r2SCAN run on AlAgSeS (space group Cc) finished: conduction-band Fröhlich electron–phonon coupling constant = 0.482, polaronic binding energy of a conduction electron = 18 meV, m*_pol (electron) = 0.22 m_0, valence-band Fröhlich constant = 1.04, stabilisation energy of the hole polaron = 38 meV, average longitudinal optical (LO) phonon energy = 36 meV
HSE06 with spin–orbit coupling run on Pb6S5 (space group C2/m) finished: intrinsic electron or hole concentration at room temperature = 1.3e+20 per cm³, intrinsic electron or hole concentration at 600 K = 1.8e+20 per cm³, intrinsic electron or hole concentration at 900 K = 2.8e+20 per cm³
HSE06 with spin–orbit coupling run on Ru₃Ti₂As₂ (space group R3m), electrons finished: Seebeck coefficient at 900 K and a carrier concentration of 1e+18 cm⁻³ = -365 μV K⁻¹, Seebeck coefficient at 900 K and a carrier concentration of 1e+19 cm⁻³ = -511 μV K⁻¹, Seebeck coefficient at 900 K and a carrier concentration of 1e+20 cm⁻³ = -326 μV K⁻¹, Seebeck coefficient at 900 K and a carrier concentration of 1e+21 cm⁻³ = -159 μV K⁻¹
r2SCAN and HSE06 run on Ba₂AgB₂O₆ (space group C2/m) finished: static ε_r = 10